RbLiThCl6 (P-31c)
functional: r²SCAN+rVV10
zz component of the Rb electric-field-gradient tensor in its principal axis system: -1.46 ×10²¹ V/m²
asymmetry parameter of the electric field gradient at Rb: 0.00
magnitude of CQ(Rb): 4.72 MHz
highest zero-field quadrupole resonance frequency of the Rb nuclei: 2.36 MHz
zz component of the Li electric-field-gradient tensor in its principal axis system: -0.019 ×10²¹ V/m²
asymmetry parameter of the electric field gradient at Li: 0.00

Ca2FePdN (P4/mmm)
functional: r2SCAN
zz component of the N electric-field-gradient tensor in its principal axis system: -1.36 ×10²¹ V/m²
asymmetry parameter of the electric field gradient at N: 0.00
magnitude of CQ(N): 0.673 MHz
highest zero-field quadrupole resonance frequency of the N nuclei: 0.505 MHz

C19H13ClN2O2 (P-1)
functional: r²SCAN+rVV10
zz component of the Cl electric-field-gradient tensor in its principal axis system: 33.7 ×10²¹ V/m²
asymmetry parameter of the electric field gradient at Cl: 0.10
magnitude of CQ(Cl): 66.7 MHz
highest zero-field quadrupole resonance frequency of the Cl nuclei: 33.4 MHz

VO(H2PO4)2 (P4/ncc)
functional: r²SCAN+U
zz component of the V electric-field-gradient tensor in its principal axis system: 5.14 ×10²¹ V/m²
asymmetry parameter of the electric field gradient at V: 0.00
magnitude of CQ(V): 6.46 MHz
highest zero-field quadrupole resonance frequency of the V nuclei: 1.38 MHz
zz component of the H electric-field-gradient tensor in its principal axis system: 3.69 ×10²¹ V/m²
asymmetry parameter of the electric field gradient at H: 0.08

Zr3Cu4Sn2 (P-62m)
functional: r2SCAN
zz component of the Zr electric-field-gradient tensor in its principal axis system: -3.34 ×10²¹ V/m²
asymmetry parameter of the electric field gradient at Zr: 0.02
magnitude of CQ(Zr): 14.2 MHz
highest zero-field quadrupole resonance frequency of the Zr nuclei: 4.26 MHz
zz component of the Sn electric-field-gradient tensor in its principal axis system: -8.74 ×10²¹ V/m²
asymmetry parameter of the electric field gradient at Sn: 0.00

K3Bi3SnTe8 (R-3m)
functional: r²SCAN+rVV10
zz component of the K electric-field-gradient tensor in its principal axis system: -1.20 ×10²¹ V/m²
asymmetry parameter of the electric field gradient at K: 0.05
magnitude of CQ(K): 1.75 MHz
highest zero-field quadrupole resonance frequency of the K nuclei: 0.875 MHz
zz component of the Bi electric-field-gradient tensor in its principal axis system: 3.40 ×10²¹ V/m²
asymmetry parameter of the electric field gradient at Bi: 0.97

C24H12F8I2N6O2 (P-1)
functional: r²SCAN+rVV10
zz component of the O electric-field-gradient tensor in its principal axis system: 20.0 ×10²¹ V/m²
asymmetry parameter of the electric field gradient at O: 0.65
magnitude of CQ(O): 12.4 MHz
highest zero-field quadrupole resonance frequency of the O nuclei: 3.47 MHz
zz component of the I electric-field-gradient tensor in its principal axis system: 133 ×10²¹ V/m²
asymmetry parameter of the electric field gradient at I: 0.11

NpOCl3 (P42/mnm)
functional: r²SCAN+rVV10
zz component of the O electric-field-gradient tensor in its principal axis system: 4.23 ×10²¹ V/m²
asymmetry parameter of the electric field gradient at O: 0.05
magnitude of CQ(O): 2.62 MHz
highest zero-field quadrupole resonance frequency of the O nuclei: 0.785 MHz

Rb2MnF5 (P4/mmm)
functional: r²SCAN+U
zz component of the Rb electric-field-gradient tensor in its principal axis system: 5.30 ×10²¹ V/m²
asymmetry parameter of the electric field gradient at Rb: 0.09
magnitude of CQ(Rb): 17.1 MHz
highest zero-field quadrupole resonance frequency of the Rb nuclei: 8.56 MHz
zz component of the Mn electric-field-gradient tensor in its principal axis system: -6.64 ×10²¹ V/m²
asymmetry parameter of the electric field gradient at Mn: 0.00

V7Ru6B8 (P6/m)
functional: r2SCAN
zz component of the Ru electric-field-gradient tensor in its principal axis system: -4.77 ×10²¹ V/m²
asymmetry parameter of the electric field gradient at Ru: 0.79
magnitude of CQ(Ru): 53.1 MHz
highest zero-field quadrupole resonance frequency of the Ru nuclei: 14.5 MHz

YVMnGe2 (I-4m2)
functional: r2SCAN
zz component of the Mn electric-field-gradient tensor in its principal axis system: 2.27 ×10²¹ V/m²
asymmetry parameter of the electric field gradient at Mn: 0.00
magnitude of CQ(Mn): 18.1 MHz
highest zero-field quadrupole resonance frequency of the Mn nuclei: 5.44 MHz
zz component of the Ge electric-field-gradient tensor in its principal axis system: 8.62 ×10²¹ V/m²
asymmetry parameter of the electric field gradient at Ge: 0.64

CsBiGeTe3 (P21/m)
functional: r²SCAN+rVV10
zz component of the Cs electric-field-gradient tensor in its principal axis system: -5.59 ×10²¹ V/m²
asymmetry parameter of the electric field gradient at Cs: 0.98
magnitude of CQ(Cs): 0.464 MHz
highest zero-field quadrupole resonance frequency of the Cs nuclei: 0.089 MHz
zz component of the Bi electric-field-gradient tensor in its principal axis system: -5.81 ×10²¹ V/m²
asymmetry parameter of the electric field gradient at Bi: 0.85